Computed values

According to SevenNet-0 (machine-learned potential), Sr3MgO4 in No. 123 has an incompressibility of 85 GPa. At the DFT-PBEsol level, ordered InP0.5As0.5 in No. 115 shows an incompressibility of 60 GPa. At the CHGNet 0.3.0 (machine-learned potential) level, MgCd2HgO4 in No. 160 shows an incompressibility of 91 GPa. According to DFT-PBE, ordered Cd0.5Zn0.5O in No. 160 has an incompressibility of 126 GPa. According to PET-MAD-S 1.6 (machine-learned potential), YVCu2Si4 in No. 99 has an incompressibility of 117 GPa. At the DFT-r2SCAN level, cubic CsMnF3 in No. 221 shows an incompressibility of 70 GPa. At the GFN1-xTB (tight binding) level, CSi5 in P3m1 shows an incompressibility of 92 GPa. According to PET-OMAD-S (machine-learned potential), Mg4ZnSb in R-3m has an incompressibility of 40 GPa. At the PET-OMat-S (machine-learned potential) level, Fe2CoPt5Ni2 in P4mm shows an incompressibility of 152 GPa. According to PET-MAD-S 1.6 (machine-learned potential), HfSi5N8 in No. 82 (remark: doubtful: the cell is unstable against strain in DFT) has an incompressibility of 239 GPa. According to PET-OMat-S (machine-learned potential), AgLu2Ge2 in No. 127 has an incompressibility of 83 GPa. According to PET-OMat-S (machine-learned potential), Ga6N5P in No. 156 has an incompressibility of 135 GPa. At the DFT-PBE level, PdCo3Si4 in No. 146 shows an incompressibility of 199 GPa. At the PW91 level, face-centered cubic Ni shows an incompressibility of 196 GPa. In the lab, it shows a bulk modulus of 186 GPa (isothermal). At the PET-OMAD-S (machine-learned potential) level, Sn4GeC3 in No. 215 shows an incompressibility of 99 GPa. At the PET-OMAD-S (machine-learned potential) level, HfSiC2 in No. 186 shows an incompressibility of 167 GPa. At the Stillinger-Weber (force field) level, ordered ZnSe0.5Te0.5 in No. 160 shows an incompressibility of 78 GPa. At the DFT-PBE level, ordered Cd0.5Zn0.5Se in No. 115 shows an incompressibility of 50 GPa. According to MACE-MPA-0 (machine-learned potential), CrFeAs2 in No. 164 (remark: doubtful: it relaxed to a cell whose proportions differ from the given one's by over 8%) has an incompressibility of 89 GPa. At the DFT-PBEsol level, Ga3P2As in No. 156 shows an incompressibility of 80 GPa. According to MACE-MPA-0 (machine-learned potential), Fe2Co3Ni3 in No. 99 has an incompressibility of 178 GPa. According to SevenNet-0 (machine-learned potential), Eu3GaO in No. 221 has an incompressibility of 60 GPa. According to PET-OMAD-S (machine-learned potential), PtSe in No. 225 has an incompressibility of 143 GPa. According to PET-OMat-S (machine-learned potential), Cs2PbZnBr6 in No. 123 has an incompressibility of 19 GPa. According to DFT-PBE, YAlN2 in No. 160 has an incompressibility of 129 GPa. According to PET-OMat-S (machine-learned potential), PbSi2N4 in No. 122 has an incompressibility of 173 GPa. According to DFT (LDA), ordered GeS0.5Se1.5 in No. 156 has an incompressibility of 41 GPa. According to EAM (force field), TiMo in No. 65 (remark: doubtful: it relaxed to a cell whose proportions differ from the given one's by over 8%) has an incompressibility of 167 GPa. According to PET-OMAD-S (machine-learned potential), In2Ga3AlN6 in No. 156 has an incompressibility of 160 GPa. According to MEAM (force field), CoMn in No. 221 has an incompressibility of 177 GPa. According to SevenNet-l3i5+D3(BJ) (machine-learned potential), PbZrBr6 in No. 149 has an incompressibility of 10 GPa. According to Stillinger-Weber (force field), CdHgSSe in No. 156 has an incompressibility of 57 GPa.